Computed values

Calculations on ZnMnSn₂O₆ in R3 with r2SCAN+U yield an energy above hull (E_hull) of 33 meV/atom, a D_calc of 6.41 g/cm3 and an energy of formation including the spin-orbit interaction of -1.887 eV per atom.